rev-vdW-DF2 run on H atom transfer from adsorbed CH2NH to the Al-terminated RuAl(100) surface, leaving CHNH* (remark: not checked against measurements) finished: reaction energy at infinite separation of the adsorbed species = 0.28 eV
optB88-vdW//rev-vdW-DF2 run on dissociation of adsorbed SiCl2CH3 into adsorbed CH3 and SiCl2 on the Si-terminated CoSi2(111) surface (remark: not checked against measurements) finished: reaction energy at infinite separation of the adsorbed species = 0.18 eV
r2SCAN+rVV10 run on a-Al2O3 slab with 7.2 surface OH per nm², reaction [C5H9O2]* + MoO2Cl2 → Cl* + [C5H9O2]MoO2Cl* at a full inhibitor layer of pivalic acid (bound by tBuCOOH + OH* → C5H9O2* + H2O; 3.6 per nm²), 1.11 nm² periodic slab model (remark: not checked against measurements; a higher saddle may lie on the way; an unconfirmed saddle; one patch of a glass that a learned potential made; the slab has a lower form) finished: saddle-point energy relative to the isolated reactants = 1.76 eV, Ea from the adsorbed state = 2.08 eV
ωB97X-D3(BJ) run on reactant complex for HfI4 + SiH3NHSiH3 → Hf(N(SiH3)2)I3 + HI in the gas phase, singlet; second reactant: a molecular model of an imide bridge; surface modeled: silicon nitride finished: r_Hf–I (bond cleaved in the reaction) = 2.75 Å, Mayer bond order of the Hf–I bond broken in the reaction = 1.05, r_H–N (bond cleaved in the reaction) = 1.02 Å, Mayer bond order of the H–N bond broken in the reaction = 0.88, r(Hf–N) for the bond made in the reaction = 2.35 Å, Mayer bond order of the Hf–N bond formed in the reaction = 0.40
transition-state theory on HSE06-D3(BJ)//r2SCAN+rVV10 with a CCSD(T) cluster correction run on otherwise H-covered 4H-SiC(0001) with bilayer steps, reaction NH2* → NH* + H* (decomposition of an adsorbed fragment; the group's H moves to a surface C atom that is two bonds from its site) at two neighbouring atoms of a step's edge (C-NH2 and bare C), 2.62 nm² cell (remark: r2SCAN+rVV10 missed its lab check on barriers; the reference surface relaxed to a lower form) finished: log10 of the rate constant in s⁻¹ at 1100 °C = 8.0, log10 of the rate constant in s⁻¹ at 1350 °C = 8.8, log10 of the rate constant in s⁻¹ at 1600 °C = 9.4
r²SCAN run on amorphous In-Ga-O with In:Ga = 3:1, O atom (bonded to 4 In at 2.12 to 2.50 Å), pristine, quenched model 3 (remark: such values missed their lab check; a learned potential made the glass) finished: ¹⁷O quadrupolar coupling constant C_Q = 3.02 MHz, quadrupole asymmetry parameter η = 0.69
HSE06 ΔSCF run on a-SiO2/a-InGaZnO4 stack, Si atom (bonded to 1 H at 1.47 Å and 3 O at 1.61 to 1.66 Å; bonded to the added H; 1.6 Å into the amorphous SiO2 from the interface) at an O vacancy with added 2 H (charge +2; 1.0 Å into the amorphous SiO2 from the interface) in a stack (remark: atoms' shifts narrowly missed their lab check; one small model of the interface; includes a wider rearrangement of the stack; the frozen core made Si's shifts 12% too large in test molecules) finished: Si 2p binding energy shift with respect to the same atom without the defect = 0.00 eV
DD-RSH-CAM run on alpha-silicon nitride in P31c, Ir incorporated on the Si sublattice, 6c site, 4-fold coordinated by nitrogen, average site–N distance 1.74 Å finished: zero-phonon line for hole capture in charge state -1 = 3.82 eV, dFC (hole capture, initial charge state -1) = 0.82 eV, mean energy of the phonons coupled to hole capture by a centre of charge -1 = 89 meV, lower limit of the Huang-Rhys parameter for hole capture at q = -1 = 9.2, classical energy barrier for hole capture by multiphonon emission at charge -1 = 2.72 eV, PL peak position for radiative hole capture by the -1 charge state = 2.99 eV
GGA-PBEsol run on Ge3LuNi in Cmmm, r2SCAN-optimized geometry with lattice parameters c < a < b finished: ρ₀λ product along a (constant mean free path approximation) = 14.9 ×10⁻¹⁶ Ω m², ρ₀λ product along b (constant mean free path approximation) = 49.0 ×10⁻¹⁶ Ω m², ρ₀λ product along c (constant mean free path approximation) = 15.5 ×10⁻¹⁶ Ω m², constant-mean-free-path ρλ (harmonic mean over the three principal axes) = 19.7 ×10⁻¹⁶ Ω m²
r²SCAN run on niobium in Im-3m, N_i migration, N in 4-fold Nb coordination at the rate-determining saddle point for three-dimensional diffusion finished: minimum N-Nb distance = 2.05 Å, shortest distance from N to any Nb site of the undistorted host lattice = 1.86 Å, site-to-site distance d for the N jump = 1.66 Å
DLPNO-CCSD(T)/CBS//B3LYP-D4 plus ωB97M-V/SMD solvation run on reaction in which water, assisted by HF, cleaves the B–F bond of [B(OH)3-F]⁻ in aqueous solution, reactants plus 3 explicit H2O, etchant conc. 1 M, dissociative mechanism (remark: this method missed its lab check) finished: relative Gibbs energy of the post-reaction complex (25 °C, separated reactants as zero) = 33.1 kJ/mol
GGA-PBEsol run on substitutional Si on the Ni site at the Σ3 (111)[1-10] symmetric tilt grain boundary of CsCl-type NiAl, Γ = 1/0.57 atoms/nm² (remark: not checked against measurements) finished: segregation energy at the most stable site, relative to a substitutional site in bulk NiAl (negative = favorable segregation) = -1.22 eV
rev-vdW-DF2 run on cluster of 3 W atoms on freestanding single-layer MoS2 with one S vacancy per 16 top-layer S sites, lowest total energy among the structures sampled, no cluster-surface reaction (remark: the same calculation in r2SCAN+rVV10 missed its lab check; rests on an intact structure that is metastable against reacting with the surface; the flat form isn't level) finished: ΔE per atom relative to bulk metal = 3.08 eV, average binding energy per atom of the supported cluster, free-atom reference (positive = bound) = 5.65 eV
r2SCAN+rVV10 run on O vacancy near the interface of the (001) face of monoclinic HfO2 on amorphous SiO2, 0.6 Å into the amorphous SiO2 from interface 1, total charge 0, reaction: the O vacancy + H2 → 2 H on its cations (remark: one path at one site in one model; a lower spin state wasn't relaxed; not checked against measurements) finished: saddle-point energy relative to the neutral site and H2 at infinite separation = 1.94 eV
RPBE run on O at the symmetric tilt GB in hcp Ru with boundary plane (11-21) and tilt axis [1-100], segregant areal density 1.19 nm^-2 (remark: the same calculation in r2SCAN missed its lab check) finished: strongest-binding-site segregation energy, relative to the most stable site in bulk Ru (negative if bound) = -0.56 eV
PBEsol + dilute-defect thermodynamics run on vanadium disilicide in P6222, Si-rich by 0.2 at.% (remark: the same calculation in r2SCAN missed its lab check on diffusion in compounds) finished: c-axis effective activation energy for diffusion mediated by Si vacancies at 300 °C, E_f + Em = 3.99 eV, Ea,eff for Si_i-mediated diffusion along [001] at 300 °C (formation + migration) = 4.40 eV, apparent activation energy for diffusion parallel to c by the V interstitial mechanism at 300 °C, formation and migration energies combined = 8.97 eV
r2SCAN+rVV10 run on (0001)-oriented wurtzite AlN between short-circuited (110)-oriented MoSi2 electrodes, 8 cation planes thick, tetragonal MoSi2 strained to fit the film, abrupt single-domain model, polarized from bottom to top, with one N moved from the film's outermost layer into the electrode at the bottom interface, one per 75 Å², neutral cell, planes counted from the interface that the polarization points away from (remark: not checked against measurements; an electrode reconstructed) finished: DOS at the Fermi level in cation layer 1 = 0.0050 per eV per cation, DOS at the Fermi level in cation layer 2 = 0.00027 per eV per cation, DOS at the Fermi level in cation layer 3 = 2.7e-05 per eV per cation, DOS at the Fermi level in cation layer 4 = 1e-05 per eV per cation, DOS at the Fermi level in cation layer 5 = 4.6e-05 per eV per cation, DOS at the Fermi level in cation layer 6 = 0.00060 per eV per cation
ωB97M-V//ωB97X-D3(BJ) run on gaseous Ni(O2CH)2⁻, anion of: bis(formato)nickel finished: 2S+1 (ground state) = 2
rev-vdW-DF2//r2SCAN+rVV10 run on amorphous SiO2 with an areal OH density of 4.1 groups/nm², reaction O-H* + (O)2GaMe* → (O)3Ga* + CH4 (later ligand exchange; following O-H* + GaMe3 → O-GaMe2* + CH4 and then O-H* + O-GaMe2* → (O)2GaMe* + CH4; the grafted Ga is bonded to two O of the surface), 1.45 nm² simulation cell (remark: not checked against measurements; may be largely strain; one patch of a glass that a learned potential made) finished: reaction energy to the separated products = 1.37 eV, reaction energy, final state = products on the surface before desorption = 1.19 eV, desorption energy E_des (gaseous product) = 0.18 eV
rev-vdW-DF2 run on Si-terminated C49-TiSi2(021) slab (cell edges a < c < b) with adsorbed SiI2OCH(CH3)2 finished: net Bader charge of the adsorbate = -0.24 e, work function change upon adsorption at one adsorbate per 1.36 nm² = -0.36 eV, largest harmonic frequency of the adsorbed species = 3026 cm^-1
r2SCAN on HSE06 geometries run on zincblende gallium phosphide, interstitial Ga, charge +2, spin 1/2, about Td symmetry, nucleus: P with 4 Ga at 2.34 to 2.37 Å, 5.96 Å from the atom with the most spin, mean of 12 alike finished: Voronoi atomic spin population ρ = 0.010 electrons
ωB97M-V//ωB97X-D3(BJ) run on dissociation of SiHFI2⁻ into SiHI2 and F⁻ in the gas phase (remark: not checked against measurements) finished: 0 K dissociation energy = 4.15 eV
vdW-DF2 run on pyrrole adsorbed on bare Mo(110), adsorbed without dissociation, 0.89/nm² finished: shortest C-Mo bond length between adsorbate and surface = 2.27 Å
r2SCAN+rVV10 run on H:Si(001)-2×1, reaction SnCl2(g) + H* → SnHCl2* (insertion in a surface bond) at a surface Ge atom next to Ge, computational cell spanning 2.36 nm^2 finished: zero-point energy correction to the activation barrier from the adsorbed state = -0.05 eV, change in zero-point energy from the separated reactants to the transition state = -0.04 eV, ZPE correction to the pre-reaction adsorption energy = 0.01 eV, zero-point correction to the reaction energy (from the separated reactants to the product) = 0.01 eV
HSE06 on r2SCAN geometries run on amorphous In-Ga-Zn oxide (In:Ga:Zn = 2:1:1), O atom (bonded to 2 In, 1 Ga and 1 Zn; 2.76 Å from the defect) at interstitial H (charge -1; as a hydroxyl; nearest metals In at 2.5 Å, Zn at 2.5 Å, In at 2.6 Å, In at 2.6 Å and Zn at 2.7 Å) (remark: such values missed their lab check; a learned potential made the glass; metals trap two of the electrons, and in HSE06 such forms are almost never as stable as charge +1) finished: ¹⁷O quadrupolar coupling constant C_Q = 4.47 MHz
r2SCAN+rVV10 run on single Ni atom on freestanding 1H-WS2 monolayer with one S vacancy in the top S layer, landing site for approach from below (remark: this method missed its lab check) finished: atom height above the monolayer mid-plane = -2.50 Å
GGA-PBEsol run on GaN (wurtzite), monodomain (0001) layer at a biaxial strain of +2% (remark: not checked against measurements) finished: piezoelectric charge constant d33,f of a clamped film, perpendicular to the film plane = 2.85 pm/V
r²SCAN run on amorphous InGaZnO4, O atom (of a hydroxyl; neighbours Zn at 2.02 Å (which has 5 O), Zn at 2.08 Å (4 O), In at 2.39 Å (6 O); H at 0.979 Å; 0.98 Å from the defect) at interstitial H (charge +1; as a hydroxyl; nearest metals Zn at 2.4 Å, Zn at 2.5 Å, Zn at 2.5 Å, In at 2.7 Å and Ga at 2.9 Å) (remark: such values missed their lab check; a learned potential made the glass) finished: ¹⁷O quadrupolar coupling constant C_Q = -5.17 MHz, quadrupole asymmetry parameter η = 0.17
ωB97M-V//ωB97X-D3(BJ) run on electron-attachment-induced fragmentation of vapor-phase LaOBr into LaBr⁻ and neutral O (remark: not checked against measurements) finished: thermochemical threshold Eth(0 K) = 6.73 eV
TASK run on oxygen vacancy near the SiO2/Si(110) interface, z = 4.7 Å into a-SiO2 (z = 0 at interface 2), bonding neighbors: 2 Si (remark: one site in one model; shallow levels aren't counted) finished: equilibrium charge state for any Fermi level position in the Si gap = 0.00 e
PBE0-D3(BJ)//ωB97X-D3(BJ) run on the gas-phase ion-pair formation e⁻ + CoH(CO)4 → Co(CO)4⁺ + H⁻ + e⁻ (remark: not checked against measurements; the double hybrid and the other functionals disagree; a ground state's spin is unsure) finished: thermochemical threshold Eth(0 K) = 9.27 eV
BEEF-vdW on rev-vdW-DF2 geometries run on clean monoclinic HfO2(-111), ordered monolayer of the thiol C11H24OS (R-SH → RS* + H*, R = 11-hydroxyundecyl, H* on a surface anion), areal density 4.58 nm⁻², 2-molecule supercell (remark: this kind of calculation missed its lab check; such changes were mostly too negative; protons moved, so the layer isn't quite the equation's product) finished: vacuum level shift ΔE_vac on coating, excluding band bending = 0.57 eV